Computed values

When Fe2Mn [I4/mmm] is calculated with GGA-PBEsol (remark: doubtful), the mean density of states in a window of roughly ±0.2 eV centred on EF is 1.144 states/eV per atom, the average electron speed at the Fermi level is 3.231 10⁵ m/s, the spin polarization ratio near the Fermi energy is -10.56 % and the maximum site-projected spin moment is 1.497 μ_B.

When trigonal Ta2ZrMoC2 [P3m1, #156] is calculated with SCAN, the mean density of states in a window of roughly ±0.2 eV centred on EF is 0.561 states/eV per atom.

When rhombohedral TaTiSi2 [R-3m, #166] (-2% biaxial strain in the (0001) plane) is calculated with GGA-PBEsol, the mean density of states in a window of roughly ±0.2 eV centred on EF is 0.562 states/eV per atom, the average electron speed at the Fermi level is 4.206 10⁵ m/s, the strain energy is 3.782 meV atom⁻¹ and the average in-plane stress (σxx + σyy)/2 (tensile > 0) is -2.159 GPa.

We ran GGA-PBEsol on tetragonal Ba2FeNbO6 [P4/mmm, #123] (-1% biaxial strain in the (001) plane) and found that its mean density of states in a window of roughly ±0.2 eV centred on EF is 0.244 states/eV per atom, its spin polarization ratio near the Fermi energy is -46.28 %, its maximum site-projected spin moment is 3.281 μ_B, its strain energy is 2.806 meV atom⁻¹ and its average in-plane stress (σxx + σyy)/2 (tensile > 0) is -3.201 GPa.

When trigonal Ge2SiC [P3m1, #156] (at 4 GPa) is calculated with r²SCAN, the mean density of states in a window of roughly ±0.2 eV centred on EF is 0.249 states/eV per atom.

When cubic ZrNi4Zn [F-43m, #216] is calculated with GGA-PBEsol, the mean density of states in a window of roughly ±0.2 eV centred on EF is 0.614 states/eV per atom.

We ran DFT-LDA on cubic V3Si and found that its mean density of states in a window of roughly ±0.2 eV centred on EF is 1.548 states/eV per atom.

We ran GGA-PBEsol on tetragonal Mn2Fe2PtNi5 [P4mm, #99] (-1% uniaxial strain along [001]) and found that its mean density of states in a window of roughly ±0.2 eV centred on EF is 1.009 states/eV per atom, its spin polarization ratio near the Fermi energy is -45.73 % and its maximum site-projected spin moment is 3.368 μ_B.

We ran rSCAN on tetragonal Mn6Ga2CN [P4/mmm, #123] (-2.25% uniaxial strain along [001], other dimensions held) and found that its mean density of states in a window of roughly ±0.2 eV centred on EF is 0.609 states/eV per atom, its spin polarization ratio near the Fermi energy is -29.58 % and its maximum site-projected spin moment is 2.959 μ_B.

When tetragonal LiGaTi2O6 [P4/mmm, #123] is calculated with GGA-PBE, the mean density of states in a window of roughly ±0.2 eV centred on EF is 0.326 states/eV per atom.

When Hf2Ti2N3 [R3m] is calculated with GGA-PBEsol, the mean density of states in a window of roughly ±0.2 eV centred on EF is 0.617 states/eV per atom, the spin polarization ratio near the Fermi energy is -5.78 % and the maximum site-projected spin moment is 0.134 μ_B.

When VTa [Cmmm] is calculated with GGA-PBE, the mean density of states in a window of roughly ±0.2 eV centred on EF is 1.719 states/eV per atom and the average electron speed at the Fermi level is 3.858 10⁵ m/s.

When cubic Ti3TlC [Pm-3m, #221] (on the lattice of Ti3AlC) is calculated with GGA-PBEsol, the mean density of states in a window of roughly ±0.2 eV centred on EF is 0.778 states/eV per atom, the Drude plasma energy ħω_p averaged over directions is 2.752 eV and the orientation-averaged ρλ product is 15.28 10⁻¹⁶ Ω m².

When a sheet of AuGaSSe is calculated with DFT-LDA, the mean density of states in a window of roughly ±0.2 eV centred on EF is 0.929 states/eV per atom.

When V2FeAu [P4/mmm] is calculated with GGA-PBE, the mean density of states in a window of roughly ±0.2 eV centred on EF is 1.329 states/eV per atom, the average electron speed at the Fermi level is 2.508 10⁵ m/s, the spin polarization ratio near the Fermi energy is 18.76 % and the maximum site-projected spin moment is 1.275 μ_B.

When trigonal GaAlNAs [P3m1, #156] is calculated with GGA-PBE, the mean density of states in a window of roughly ±0.2 eV centred on EF is 0.136 states/eV per atom and the average electron speed at the Fermi level is 3.875 10⁵ m/s.